Simulation summary

Task: estimate the Boltzmann equation in PET-MAD, on a structure that the potential relaxed and DFT didn't result for orthorhombic MgTiAs2O8 (Cmmm) (temperature: 300, grain: 20).
Answer: average lattice thermal conductivity at 300 K for a grain size of 20 nm (BTE, machine-learning potential) 6.99 W/mK

Task: estimate the Boltzmann equation in PET-MAD, on a structure that the potential relaxed and DFT didn't result for rhombohedral CuAlO2 (R-3m) (temperature: 300, grain: 20).
Answer: average lattice thermal conductivity at 300 K for a grain size of 20 nm (BTE, machine-learning potential) 16.11 W/mK

Task: estimate the Boltzmann equation in PET-MAD, on a structure that the potential relaxed and DFT didn't result for hexagonal Ca2Mg2AlON3 (P6_3mc) (temperature: 300, grain: 20).
Answer: average lattice thermal conductivity at 300 K for a grain size of 20 nm (BTE, machine-learning potential) 3.83 W/mK

Q: What does Boltzmann equation in PET-OMat, on a structure that the potential relaxed and DFT didn't give for alpha-Li2O (temperature: 300, grain: 20)?
A: The average lattice thermal conductivity at 300 K for a grain size of 20 nm (BTE, machine-learning potential) is 11.84 W/mK.

Task: estimate the Boltzmann equation in PET-MAD, on a structure that the potential relaxed and DFT didn't result for ZnAl4ON4 (R3m) (temperature: 300, grain: 20).
Answer: average lattice thermal conductivity at 300 K for a grain size of 20 nm (BTE, machine-learning potential) 17.54 W/mK

Q: What does Boltzmann equation in PET-MAD, on a structure that the potential relaxed and DFT didn't give for trigonal ZnGaON (P3m1) (temperature: 300, grain: 20)?
A: The average lattice thermal conductivity at 300 K for a grain size of 20 nm (BTE, machine-learning potential) is 11.08 W/mK.

Q: What does Boltzmann equation in PET-MAD, on a structure that the potential relaxed and DFT didn't give for zircon-type TaBO4 (temperature: 300, grain: 20)?
A: The average lattice thermal conductivity at 300 K for a grain size of 20 nm (BTE, machine-learning potential) is 8.43 W/mK.

Q: What does Boltzmann equation in PET-MAD, on a structure that the potential relaxed and DFT didn't give for tetragonal CdIn2SiN4 (I-42m) (temperature: 300, grain: 20)?
A: The average lattice thermal conductivity at 300 K for a grain size of 20 nm (BTE, machine-learning potential) is 4.50 W/mK.

Q: What does Boltzmann equation in PET-OMat, on a structure that the potential relaxed and DFT didn't give for rhombohedral MgFeO2 (R-3m) (temperature: 300, grain: 20)?
A: The average lattice thermal conductivity at 300 K for a grain size of 20 nm (BTE, machine-learning potential) is 5.48 W/mK.

Q: What does Boltzmann equation in PET-MAD, on a structure that the potential relaxed and DFT didn't give for rock-salt MgS (temperature: 300, grain: 20)?
A: The average lattice thermal conductivity at 300 K for a grain size of 20 nm (BTE, machine-learning potential) is 7.92 W/mK.

Task: estimate the Boltzmann equation in PET-MAD, on a structure that the potential relaxed and DFT didn't result for tetragonal HfSiO4 (I4_1/amd) (temperature: 300, grain: 20).
Answer: average lattice thermal conductivity at 300 K for a grain size of 20 nm (BTE, machine-learning potential) 6.12 W/mK

Task: estimate the Boltzmann equation in PET-MAD, on a structure that the potential relaxed and DFT didn't result for 3C-AlN (temperature: 300, grain: 20).
Answer: average lattice thermal conductivity at 300 K for a grain size of 20 nm (BTE, machine-learning potential) 39.70 W/mK

Q: What does Boltzmann equation in PET-MAD, on a structure that the potential relaxed and DFT didn't give for tetragonal ZnBe2Se3 (I-4m2) (temperature: 300, grain: 20)?
A: The average lattice thermal conductivity at 300 K for a grain size of 20 nm (BTE, machine-learning potential) is 5.15 W/mK.

Q: What does Boltzmann equation in PET-MAD, on a structure that the potential relaxed and DFT didn't give for ZnGa4ON4 (R3m) (temperature: 300, grain: 20)?
A: The average lattice thermal conductivity at 300 K for a grain size of 20 nm (BTE, machine-learning potential) is 12.35 W/mK.

Q: What does Boltzmann equation in PET-MAD, on a structure that the potential relaxed and DFT didn't give for Lu2O2S (P-3m1) (temperature: 300, grain: 20)?
A: The average lattice thermal conductivity at 300 K for a grain size of 20 nm (BTE, machine-learning potential) is 4.47 W/mK.

Q: What does Boltzmann equation in PET-MAD, on a structure that the potential relaxed and DFT didn't give for cubic HfNF (F-43m) (temperature: 300, grain: 20)?
A: The average lattice thermal conductivity at 300 K for a grain size of 20 nm (BTE, machine-learning potential) is 5.07 W/mK.

Q: What does Boltzmann equation in PET-MAD, on a structure that the potential relaxed and DFT didn't give for CaMgO2 (R-3m) (temperature: 300, grain: 20)?
A: The average lattice thermal conductivity at 300 K for a grain size of 20 nm (BTE, machine-learning potential) is 7.55 W/mK.

Q: What does Boltzmann equation in PET-MAD, on a structure that the potential relaxed and DFT didn't give for MgHfO2F2 (Cmmm) (temperature: 300, grain: 20)?
A: The average lattice thermal conductivity at 300 K for a grain size of 20 nm (BTE, machine-learning potential) is 6.59 W/mK.

Task: estimate the Boltzmann equation in PET-MAD, on a structure that the potential relaxed and DFT didn't result for MgAl2O4 spinel (Fd-3m) (temperature: 300, grain: 20).
Answer: average lattice thermal conductivity at 300 K for a grain size of 20 nm (BTE, machine-learning potential) 10.14 W/mK

Task: estimate the Boltzmann equation in PET-MAD, on a structure that the potential relaxed and DFT didn't result for hexagonal BSCl (P6_3mc) (temperature: 300, grain: 20).
Answer: average lattice thermal conductivity at 300 K for a grain size of 20 nm (BTE, machine-learning potential) 10.81 W/mK

Task: estimate the Boltzmann equation in PET-MAD, on a structure that the potential relaxed and DFT didn't result for monoclinic Be2PH (Pm) (temperature: 300, grain: 20).
Answer: average lattice thermal conductivity at 300 K for a grain size of 20 nm (BTE, machine-learning potential) 7.48 W/mK

Q: What does Boltzmann equation in PET-MAD, on a structure that the potential relaxed and DFT didn't give for ZnSnP2 (P-4m2) (temperature: 300, grain: 20)?
A: The average lattice thermal conductivity at 300 K for a grain size of 20 nm (BTE, machine-learning potential) is 5.16 W/mK.